Calculated properties

crystal, symmetry, system, method, remark, result
Ba2CaCu2Si2, "Immm, No. 71", -, r2SCAN+rVV10, -, total magnetic moment per atom 0.00 μB/atom
Zn4Se3Cl2, P21, -, r2SCAN+rVV10, -, mean atomic volume 22.9 Å^3/atom
Co2HfGe, "Fm-3m, No. 225", -, r²SCAN, -, largest atom-resolved magnetic moment 1.19 μ_B; μ_0M_s 0.43 T; magnitude of the spin polarisation P at the Fermi energy 100 %; magnetic energy difference ΔE = E_other − E_FM (lowest-energy other order) 142 meV per magnetic atom
Ni3Te, "P6_3/mmc, No. 194", -, r2SCAN+rVV10, the magnetic order is undecided, largest atom-resolved magnetic moment 0.26 μ_B; μ_0M_s 0.18 T; magnitude of the spin polarisation P at the Fermi energy 42 %; magnetic energy difference ΔE = E_other − E_FM (lowest-energy other order) 4 meV per magnetic atom
CoIrGa2, "P4/mmm, No. 123", -, r²SCAN, -, mean atomic volume 13.1 Å^3/atom
KBa3Sr4Ir4Ta4O24, "P-42m, No. 111", -, r²SCAN, -, bulk elastic modulus 195 GPa
YCu4O8, "P-1, No. 2", -, r²SCAN, -, ρ 5.06 g/cm3; energy above the convex hull of competing phases 195 meV atom⁻¹; cohesive energy 4.34 eV per atom; density of states at the Fermi level 0.39 per eV per atom
WMoGa2B2, "Pmmn, No. 59", "neutral vacant Ga site, Ga-rich limit", r²SCAN, -, defect formation enthalpy ΔH_f 0.23 eV
TmPt3, "Pm-3m, No. 221", -, r²SCAN, -, bulk elastic modulus 199 GPa
PtSn2O6(100) surface, "P4_2/mnm, No. 136", -, r2SCAN+rVV10, -, γ_surf 1.91 J/m^2
3R-molybdenum(IV) selenide, -, neutral vacant Se site, r2SCAN+rVV10, -, ΔM_tot per vacancy 0.00 μ_B
HfCu, P4/nmm, -, "RPA on RPBE's orbitals, for PBEsol's lowest face", -, RPA surface energy 1.93 J/m^2
FePd7, "I4/mmm, No. 139", -, r²SCAN, -, bulk elastic modulus 185 GPa
Ba2MnO3, "Pnma, No. 62", -, r2SCAN+U, -, bulk elastic modulus 75 GPa
CaHg3Cd3O6(OH)Cl, C2/m, -, HSE, -, calculated smallest valence-to-conduction band separation at the same k-point 1.70 eV
Ir4Sn5, "P-4c2, No. 116", -, r²SCAN, -, calculated band gap E_g 0.00 eV